DFT results

Compound; Symmetry; Case; Method; Remark; Result
4H-SiC; P63mc; Be on Si's site next to interstitial F, in its lowest form at each charge; DD-r2SCAN; not checked against measurements; "lowest principal value of the elastic dipole (positive if it expands the crystal) (charge 0) 5.2 eV; middle principal value of the elastic dipole (positive if it expands the crystal) (charge 0) 10.9 eV; highest principal value of the elastic dipole (positive if it expands the crystal) (charge 0) 22.8 eV"
α-alumina; -; Cu interstitial defect neighboring a C dopant on an O site (Cuᵢ–C_O), ground-state configuration in each charge state; DD-r2SCAN; "the supercell may bias an open shell's anisotropy; not checked against measurements"; "lowest principal value of the elastic dipole (positive if it expands the crystal) (charge 0) 20.0 eV; middle principal value of the elastic dipole (positive if it expands the crystal) (charge 0) 24.0 eV; highest principal value of the elastic dipole (positive if it expands the crystal) (charge 0) 35.6 eV"
baddeleyite-type hafnium oxide; -; Nb dopant on a Hf site neighboring a Mg dopant on a Hf site (Nb_Hf–Mg_Hf), ground-state configuration in each charge state; DD-r2SCAN; not checked against measurements; "lowest principal value of the elastic dipole (positive if it expands the crystal) (charge -1, Fermi level at the valence band top) -9.0 eV; middle principal value of the elastic dipole (positive if it expands the crystal) (charge -1, Fermi level at the valence band top) -5.0 eV; highest principal value of the elastic dipole (positive if it expands the crystal) (charge -1, Fermi level at the valence band top) -1.5 eV"
wurtzite gallium nitride; -; N interstitial neighboring a Ge dopant on a Ga site (Nᵢ–Ge_Ga), ground-state configuration in each charge state; DFT (r2SCAN); "the pair may not be bound; not checked against measurements"; "lowest principal value of the elastic dipole (positive if it expands the crystal) (charge +2, Fermi level at the valence band top) 12.0 eV; middle principal value of the elastic dipole (positive if it expands the crystal) (charge +2, Fermi level at the valence band top) 15.2 eV; highest principal value of the elastic dipole (positive if it expands the crystal) (charge +2, Fermi level at the valence band top) 22.6 eV"
monoclinic ZrO2; P21/c; C on O's site next to Cl on O's site, in its lowest form at each charge; hybrid DFT (HSE06); not checked against measurements; "lowest principal value of the elastic dipole (positive if it expands the crystal) (charge +3, Fermi level at the valence band top) -0.7 eV; middle principal value of the elastic dipole (positive if it expands the crystal) (charge +3, Fermi level at the valence band top) 15.6 eV; highest principal value of the elastic dipole (positive if it expands the crystal) (charge +3, Fermi level at the valence band top) 21.0 eV"
HZO (HfZrO₄); Pc; H interstitial defect neighboring a Ta dopant on a Hf site (Hᵢ–Ta_Hf), ordered alloy, lowest-energy configuration for each charge state; DD-r2SCAN; "the supercell may bias an open shell's anisotropy; not checked against measurements"; "lowest principal value of the elastic dipole (positive if it expands the crystal) (charge -1, Fermi level at the valence band top) -3.1 eV; middle principal value of the elastic dipole (positive if it expands the crystal) (charge -1, Fermi level at the valence band top) 0.6 eV; highest principal value of the elastic dipole (positive if it expands the crystal) (charge -1, Fermi level at the valence band top) 10.7 eV"
quartz (silica); P3₂21; S dopant on an O site neighboring an Al dopant on a Si site (S_O–Al_Si), ground-state configuration in each charge state; hybrid DFT (HSE06); "the supercell may bias an open shell's anisotropy; not checked against measurements"; "lowest principal value of the elastic dipole (positive if it expands the crystal) (charge 0) 1.3 eV; middle principal value of the elastic dipole (positive if it expands the crystal) (charge 0) 4.1 eV; highest principal value of the elastic dipole (positive if it expands the crystal) (charge 0) 8.3 eV"
C; Fd-3m; Sn on C's site next to a vacancy of C, in its lowest form at each charge; DFT (r2SCAN); -; "lowest principal value of the elastic dipole (positive if it expands the crystal) (charge -1, Fermi level at the valence band top) 1.7 eV; middle principal value of the elastic dipole (positive if it expands the crystal) (charge -1, Fermi level at the valence band top) 42.1 eV; highest principal value of the elastic dipole (positive if it expands the crystal) (charge -1, Fermi level at the valence band top) 48.8 eV"
wurtzite aluminum nitride; P6₃mc; Li dopant on an Al site neighboring a Be dopant on an Al site (Li_Al–Be_Al), ground-state configuration in each charge state; DFT (r2SCAN); "the spin is unsure; not checked against measurements"; "lowest principal value of the elastic dipole (positive if it expands the crystal) (charge 0) -1.7 eV; middle principal value of the elastic dipole (positive if it expands the crystal) (charge 0) -0.4 eV; highest principal value of the elastic dipole (positive if it expands the crystal) (charge 0) 1.4 eV"
zircon-type hafnium silicate; -; Si-on-Hf antisite neighboring a F dopant on an O site (Si_Hf–F_O), ground-state configuration in each charge state; DFT (r2SCAN); "the supercell may bias an open shell's anisotropy; not checked against measurements"; "lowest principal value of the elastic dipole (positive if it expands the crystal) (charge 0) -2.1 eV; middle principal value of the elastic dipole (positive if it expands the crystal) (charge 0) 5.9 eV; highest principal value of the elastic dipole (positive if it expands the crystal) (charge 0) 6.7 eV"
tetragonal rutile tin dioxide; -; Zn dopant on a Sn site neighboring a N dopant on an O site (Zn_Sn–N_O), ground-state configuration in each charge state; DFT (r2SCAN); "the supercell may bias an open shell's anisotropy; not checked against measurements"; "lowest principal value of the elastic dipole (positive if it expands the crystal) (charge +2, Fermi level at the valence band top) -1.1 eV; middle principal value of the elastic dipole (positive if it expands the crystal) (charge +2, Fermi level at the valence band top) 8.4 eV; highest principal value of the elastic dipole (positive if it expands the crystal) (charge +2, Fermi level at the valence band top) 14.1 eV"